First-principles data

Q: What does r²SCAN+rVV10 give for CuNd3GeSe7 (P6_3)?
A: The neodymium 5d occupation number per atom is 1.9, the copper 3d occupation number per atom is 9.7, the occupied Cu 3d band center relative to the valence band maximum is -1.74 eV, the germanium 4s occupation number per atom is 1.3, the occupied Ge 4s band center relative to the valence band maximum is -9.76 eV and the germanium 4p occupation number per atom is 2.2.

Task: estimate the r²SCAN+rVV10 result for C7H4CdN4O3 (P2_1/c).
Answer: cadmium 4d occupation number per atom 9.9, occupied Cd 4d band center relative to the valence band maximum -6.70 eV, carbon 2p occupation number per atom 2.3, occupied C 2p band center relative to the valence band maximum -5.89 eV, oxygen 2p occupation number per atom 4.8 and occupied O 2p band center relative to the valence band maximum -3.43 eV

Task: estimate the r2SCAN meta-GGA result for NaTl2AgF6 (R3).
Answer: thallium 6s occupation number per atom 1.2, occupied Tl 6s band center relative to the valence band maximum -3.52 eV, thallium 6p occupation number per atom 0.5, occupied Tl 6p band center relative to the valence band maximum -3.82 eV, silver 4d occupation number per atom 9.9 and occupied Ag 4d band center relative to the valence band maximum -0.63 eV

Q: What does r²SCAN+rVV10 give for Ga4InS7 (Pmn2_1)?
A: The indium 5s occupation number per atom is 1.3, the occupied In 5s band center relative to the valence band maximum is -3.76 eV, the indium 5p occupation number per atom is 1.2, the gallium 4s occupation number per atom is 0.9, the occupied Ga 4s band center relative to the valence band maximum is -7.83 eV and the gallium 4p occupation number per atom is 1.7.

Q: What does r²SCAN+U+rVV10 give for MnK2CsCl5 (I4/mcm)?
A: The chlorine 3p occupation number per atom is 5.7 and the occupied Cl 3p band center relative to the valence band maximum is -1.60 eV.

Q: What does r2SCAN meta-GGA give for Ta2S3 (P2_1/m)?
A: The tantalum 5d occupation number per atom is 4.0, the band center ε_5d − E_F of occupied Ta states is -3.59 eV, the sulfur 3p occupation number per atom is 4.4 and the band center ε_3p − E_F of occupied S states is -4.73 eV.

Q: What does r2SCAN meta-GGA give for Sc2PdGa (P4/mmm)?
A: The gallium 4p occupation number per atom is 2.5 and the band center ε_4p − E_F of occupied Ga states is -2.52 eV.

Q: What does r²SCAN+rVV10 give for C4H11B10ClNO3Re (P1)?
A: The boron 2p occupation number per atom is 2.2, the occupied B 2p band center relative to the valence band maximum is -3.31 eV, the carbon 2p occupation number per atom is 2.7, the occupied C 2p band center relative to the valence band maximum is -5.18 eV, the oxygen 2p occupation number per atom is 4.2 and the occupied O 2p band center relative to the valence band maximum is -6.10 eV.

Q: What does r²SCAN+rVV10 give for NbRb2I5Br (I4mm)?
A: The bromine 4p occupation number per atom is 5.3 and the occupied Br 4p band center relative to the valence band maximum is -3.20 eV.

Q: What does r2SCAN meta-GGA give for AgCu4Ca (F-43m)?
A: The copper 3d occupation number per atom is 9.8, the band center ε_3d − E_F of occupied Cu states is -3.07 eV, the silver 4d occupation number per atom is 9.9 and the band center ε_4d − E_F of occupied Ag states is -5.08 eV.

Task: estimate the r2SCAN meta-GGA result for SnZrRh2 (Pmmn).
Answer: tin 5p occupation number per atom 2.8 and band center ε_5p − E_F of occupied Sn states -4.02 eV

Q: What does r2SCAN meta-GGA give for In2FeZr6 (P-62m)?
A: The zirconium 4d occupation number per atom is 3.0, the band center ε_4d − E_F of occupied Zr states is -1.44 eV, the iron 3d occupation number per atom is 6.8, the band center ε_3d − E_F of occupied Fe states is -2.09 eV, the indium 5s occupation number per atom is 1.2 and the band center ε_5s − E_F of occupied In states is -5.83 eV.

Task: estimate the r2SCAN meta-GGA result for Sc3ZnC (Pm-3m).
Answer: scandium 3d occupation number per atom 1.8, band center ε_3d − E_F of occupied Sc states -1.57 eV, zinc 3d occupation number per atom 9.9, band center ε_3d − E_F of occupied Zn states -6.54 eV, carbon 2p occupation number per atom 3.6 and band center ε_2p − E_F of occupied C states -2.37 eV

Task: estimate the r2SCAN meta-GGA result for Tb3SbO7 (Cmcm).
Answer: oxygen 2p occupation number per atom 5.0 and occupied O 2p band center relative to the valence band maximum -2.18 eV

Task: estimate the r2SCAN meta-GGA result for Mn4Ti2Ge3C3 (C2/c).
Answer: titanium 3d occupation number per atom 2.9, band center ε_3d − E_F of occupied Ti states -2.99 eV, manganese 3d occupation number per atom 5.6, band center ε_3d − E_F of occupied Mn states -2.96 eV, germanium 4s occupation number per atom 1.5 and band center ε_4s − E_F of occupied Ge states -8.98 eV

Task: estimate the r²SCAN+rVV10 result for TiCrTe4 (C2/m).
Answer: chromium 3d occupation number per atom 4.9, band center ε_3d − E_F of occupied Cr states -1.97 eV, titanium 3d occupation number per atom 2.8, band center ε_3d − E_F of occupied Ti states -2.18 eV, tellurium 5s occupation number per atom 1.8 and band center ε_5s − E_F of occupied Te states -10.97 eV